compound  space group  functional  remark  result
Th₂SrH₆  P3̄m1  r2SCAN  -  calculated energy gap 0.00 eV
Zr₂MgO₅  Cmcm  r2SCAN  -  volume per atom 13.5 Å³/atom
RuGd₂O₅  C2/m  r²SCAN+rVV10  -  ΔE_f -2.85 eV per atom
HfMg₄N₄  P1  r2SCAN  -  volume per atom 11.9 Å³/atom
OsBi₂YO₇  Amm2  r2SCAN  -  maximum local moment m_max 1.09 μ_B; magnetization 0.00 T; energy by which FM order is favored over the best competing order -194 meV per magnetic atom
AlScSiO₅  Pnma  r2SCAN  -  volume per atom 12.0 Å³/atom
NiSbAs  Pbca  r2SCAN  -  ΔE_f -0.23 eV per atom
FeNi2Zn  Fm-3m  r2SCAN  -  net spin moment 1.06 Bohr magnetons per atom
SnGe₂Sb  P3̄m1  r²SCAN+rVV10  -  volume per atom 25.8 Å³/atom
Li5Al2CrNb2O10  R-3m  r2SCAN  -  modulus of rigidity (G) 106 GPa; Young's modulus E 259 GPa
FeCa₂N₃  C2/c  r2SCAN  -  volume per atom 13.4 Å³/atom
MoZn₂YO₆  I4₁/acd  r2SCAN  the magnetic order is undecided  maximum local moment m_max 0.49 μ_B; magnetization 0.00 T; energy by which FM order is favored over the best competing order 0.0 meV per magnetic atom
Fe2MoO6  Pbcn  r2SCAN  -  volume per atom 10.6 Å³/atom
YH₂IO₆  P2₁/c  HSE06  -  calculated minimum direct band gap 4.77 eV
ZnScInSe4  P21/m  r²SCAN+rVV10  -  volume per atom 25.8 Å³/atom
Rh₃MnSb₄  P2₁/c  r²SCAN+rVV10  -  net spin moment 0.00 Bohr magnetons per atom